According to GFN1-xTB (tight binding), Al5As5GaP (#156) has an elastic constant C44 of 24.02 GPa, a Poisson's ratio (Hill average) of 0.303, a Vickers hardness (empirical estimate) of 4.538 GPa, a longitudinal speed of sound in a polycrystal of 5.250 km/s, a transverse speed of sound in a polycrystal of 2.793 km/s and an elastic Debye temperature of 332.0 K.